## alpha-Al$_{2}$O$_{3}$ (space group R$\bar{3}$c), Ge-Ga pair (Ge$_{\mathrm{Al}}$–Ga$_{\mathrm{Al}}$), charge 0, spin 1/2, about C3 symmetry, nucleus: Al with 6 O at 1.84 to 1.98 Å, 2.85 Å from the atom with the most spin, mean of 3 alike
HSE06 results
remark: this charge is never the stable one
aluminum-27 nuclear quadrupole coupling eQV_zz/h: 2.17 MHz
η$_{Q}$: 0.33
Voronoi spin population of the atom: -0.001 electrons
PAW-sphere p spin population of the atom: -0.001 electrons

## 2H-AlN, C-C pair (C$_{\mathrm{N}}$–C$_{\mathrm{N}}$), charge +1, spin 1/2, about Cs symmetry, nucleus: Al with 4 N at 1.88 to 1.90 Å, 4.92 Å from the atom with the most spin, mean of 2 alike
r2SCAN on HSE06 geometries results
remark: this charge is never the stable one
aluminum-27 nuclear quadrupole coupling eQV_zz/h: 1.68 MHz
Voronoi spin population of the atom: 0.003 electrons